r²SCAN+SOC gives CrNiRu in P2$_{1}$/m, No. 11 a magnetic anisotropy constant of 0.039 MJ/m³ and a magnetic anisotropy energy of 0.0088 meV per magnetic atom.